Q: What does r2SCAN give for the (11-20) As2 K5 Rb1 surface (P3m1, #156) (film 11.5 angstroms in thickness)?
A: The electron affinity is 2.08 eV.